{"compound": "Gd₃ScC", "space_group": "#221", "method": "DFT-HSE06", "lowest zone-centre optic mode frequency (negative when imaginary) [cm-1]": 75.78}
{"compound": "HfTi2GeO8", "space_group": "Cmm2", "method": "r2SCAN+D3(BJ)", "lowest zone-centre optic mode frequency (negative when imaginary) [cm-1]": -95.18, "direction-averaged optical dielectric constant": 5.573, "n_avg (long-wavelength limit, mean over directions)": 2.361}